DFT results

* HfO₂/SiO₂/Si(110), O atom (bonded to 3 Hf at 2.02 to 2.29 Å; 2.5 Å from the defect's centre; 4.5 Å into the amorphous HfO2 from the SiO2/HfO2 interface nearest the channel's lower face) at an O vacancy (charge 0; 4.8 Å into the amorphous HfO2 from the SiO2/HfO2 interface nearest the channel's upper face) in a stack: HSE06 (remark: one small model of the interface) intrinsic-atomic-orbital (IAO) charge of O (ground state) -0.76 e
* ordered Hf₀.₅Zr₀.₅O₂ (space group Pc), pair made of a La substitutional on Zr and an Y substitutional on Zr, polar orthorhombic phase, Hf and Zr in alternate (001) planes, charge 0: r2SCAN (remark: such values missed their lab check) initial-state O 1s binding-energy shift from the perfect crystal (one atom 3.2 Å from the defect's centre, the lower in value of 2 sorts there) -0.22 eV, initial-state O 1s binding-energy shift from the perfect crystal (one atom 3.2 Å from the defect's centre, the higher in value of 2 sorts there) -0.14 eV, initial-state O 1s binding-energy shift from the perfect crystal (one atom 3.6 Å from the defect's centre) 0.12 eV, initial-state O 1s binding-energy shift from the perfect crystal (one atom 3.9 Å from the defect's centre) -0.10 eV, initial-state O 1s binding-energy shift from the perfect crystal (one atom 4.0 Å from the defect's centre, the lower in value of 2 sorts there) -0.07 eV, initial-state O 1s binding-energy shift from the perfect crystal (one atom 4.0 Å from the defect's centre, the higher in value of 2 sorts there) 0.00 eV
* Y interstitial in a-Mo₂C, relaxed from the largest voids, mean over sites: r2SCAN (remark: a learned potential made the glass) Bader charge of Y (at rest) 1.59 e, Bader volume of Y (at rest) 13.1 Å³, magnetic moment of Y (at rest) 0 μB, distance from Y to its nearest atom (at rest) 2.40 Å
* (Sc, Mo)-codoped t-HfO₂ (P42/nmc) with dopants on 6.25% and 3.12% of cation sites, respectively, stress-free, one quasi-random Hf29Sc2MoO64 cell: r²SCAN+rVV10 effective coordination number of Sc 6.4, mean bond length of Sc 2.157 Å, effective coordination number of Hf 6.6, mean bond length of Hf 2.136 Å, effective coordination number of Mo 4.0, mean bond length of Mo 1.802 Å